With r2SCAN meta-GGA, we obtain for Mg4Pt2Ag3 (C2/m) a C11 of 161 GPa, a C12 of 80.2 GPa, a C13 of 52.1 GPa, a C22 of 158 GPa, a C23 of 54.9 GPa and a C33 of 166 GPa.

Calculations on Sc8SbTe3 (Pm) with r2SCAN meta-GGA yield a Sc 3d PDOS at E<sub>F</sub> (states/eV/Sc atom) of 0.90, a Sb 5s PDOS at E<sub>F</sub> (states/eV/Sb atom) of 0.004, a Sb 5p PDOS at E<sub>F</sub> (states/eV/Sb atom) of 0.040, a Te 5s PDOS at E<sub>F</sub> (states/eV/Te atom) of 0.005 and a Te 5p PDOS at E<sub>F</sub> (states/eV/Te atom) of 0.038.